ordered CaCuP0.5As0.5 in P-6m2 by PBEsol -> density of states within about 0.2 eV of the Fermi level 0.164 states/eV per atom, shear modulus (Hill average) 50.77 GPa, Young's modulus (Hill average) 124.5 GPa, elastic constant C11 187.5 GPa, elastic constant C12 52.48 GPa, elastic constant C13 39.12 GPa
SrMg2Sb2O8 in P-3 by PBEsol+D3 -> calculated band gap 2.4 eV
NiCo2VSi5(1 0 0) slab in Imm2, 7.5-Å-thick slab by r2SCAN -> density of states within about 0.2 eV of the Fermi level 0.357 states/eV per atom
MgCaP(1 0 0) slab in I4/mmm, 8.2-Å-thick slab by r2SCAN+D4 -> surface energy 1.0 J/m2
Pb2CdTe3 in Immm, (001) surface, 13.2 Å film by r2SCAN -> surface energy 0.3 J/m2
PtSnO4 in I41md, Fe atom occupying a Pt lattice site (Fe_Pt), with 25% iron by PBEsol -> net spin moment of the cell 2 μB, largest spin moment on one atom 1.559 μB
NbHfC in Cm by optB86b-vdW -> volume 15 Å³/atom
Zn2Er in Imma by HSE06 -> density of states within about 0.2 eV of the Fermi level 0.456 states/eV per atom, spin polarisation near the Fermi level -8.07 %, largest spin moment on one atom 3.051 μB
Hf2MgC in R3m, B atom occupying a C lattice site (B_C), 1 out of 7 by r2SCAN+SOC (remark: doubtful: it includes the strain energy of another functional's geometry) -> substitution energy 1.2 eV
H2InAsO5 in P-1, Cd atom occupying an In lattice site (Cd_In), 1 out of 4 by PBEsol -> substitution energy 3.1 eV
Cu9Ti in C2/m by LDA (remark: doubtful: it includes the strain energy of another functional's geometry) -> formation energy 0.0 eV/atom
Ti6Ru5Ir in Immm, Sc substituting for Ti (next to 2 Ir and 6 Ru), 1 in 12 by r2SCAN -> substitution energy 0.0 eV